Calculations on rhombohedral ZnAg3Mg4 in No. 166 with r2SCAN yield a width of hyperbolic range of 0.00 eV and a mean interband ε2 from 800 to 2500 nm of 22.
With r2SCAN, we obtain for orthorhombic AlGaAg2 in No. 25 a reflectance (450 nm) of 74 %, a reflectance (550 nm) of 72 %, a reflectance (633 nm) of 73 % and a reflectance (650 nm) of 74 %.
With r2SCAN, we obtain for CaGa2Se4 in Fddd an electron density of states mass of 1.0 m_e, an effective density of conduction states at 300 K of 2.5e+19 per cm³, a distance to the next conduction band of 0.17 eV, a hole mass of 0.85 m_e, a hole density of states mass of 1.6 m_e and an effective density of valence states at 300 K of 5.2e+19 per cm³.
Calculations on tetragonal UBaTlSe4 in No. 107 with r²SCAN+rVV10 shifted to the HSE06 gap yield a refractive index at long wavelengths of 2.70, an electronic permittivity of 7.27, a refractive index at 589 nm of 3.75, a birefringence at long wavelengths of 0.117, a birefringence at 589 nm of 0.612 and an onset of direct absorption at 1 per μm of 1.71 eV.
With r2SCAN, we obtain for hexagonal ZnCuSc in No. 187 a mean Bader charge (Sc) of 1.55 e, a mean Bader charge (Cu) of -0.87 e and a mean Bader charge (Zn) of -0.68 e.
Calculations on YbZn2As2 in P-3m1 with r2SCAN yield a colour CIELAB (L*) of 66, a colour CIELAB (a*) of 0.00, a colour CIELAB (b*) of -9 and a colour CIELAB (C*) of 9.
With r2SCAN, we obtain for cubic SnBa2SbO6 in No. 225 a shear modulus of 87.6 GPa, a Young's modulus of 219 GPa, a Poisson ratio of 0.25, a density of 6.90 g/cm³, a hydrostatic bulk modulus of 147 GPa and a universal anisotropy index of 0.01.
Calculations on monoclinic ZnV5 in No. 12 with r2SCAN yield an interband ε2 (3 eV) of 23 and an interband ε2 (5 eV) of 6.3.
With r2SCAN, we obtain for tetragonal SnPt4Ba2As3 in No. 115 a plasma frequency of 3.92 eV, a rms Fermi velocity of 4.62 ×10⁵ m/s, a resistivity times mean free path of 16.1 ×10⁻¹⁶ Ω m², a lowest plasma frequency of 2.49 eV, a highest plasma frequency of 4.46 eV and a resistivity times mean free path along best axis of 12.8 ×10⁻¹⁶ Ω m².
With r2SCAN, we obtain for tetragonal PtYSi3 in No. 107 a permittivity at 633 nm (ε1) of 1.6 and a permittivity at 633 nm (ε2) of 24.
Calculations on monoclinic GaFe2BiO6 in No. 15 with r²SCAN+U yield a mean Bader basin volume (Bi) of 19.2 Å³, a mean Bader basin volume (Fe) of 8.8 Å³, a mean Bader basin volume (Ga) of 9.8 Å³ and a mean Bader basin volume (O) of 15.2 Å³.
Calculations on tetragonal Ta2Sr3O2N4 in No. 139 with r2SCAN yield a states at the Fermi level of 0.12 per eV per atom.
With r2SCAN, we obtain for Sc4InSiN2 in P-6m2 a formation energy of -1.34 eV per atom.
With r2SCAN, we obtain for triclinic Cs2O2F6 in No. 1 a nearest neighbours (O–O) of 1.16 Å, a nearest neighbours (F–F) of 1.65 Å, a nearest neighbours (O–F) of 1.70 Å and a nearest neighbours (Cs–F) of 2.95 Å.
Calculations on monoclinic GeTa2Te4 in No. 14 with r²SCAN+rVV10 yield a band centre from the Fermi level (filled shells, Te 5s) of -11.75 eV, an electrons per atom (filled shells, Te 5p) of 4.1 and a band centre from the Fermi level (filled shells, Te 5p) of -3.53 eV.
With r2SCAN, we obtain for tetragonal AlCu3La2Ge4 in No. 115 a permittivity at 633 nm (ε1) of 4.4 and a permittivity at 633 nm (ε2) of 23.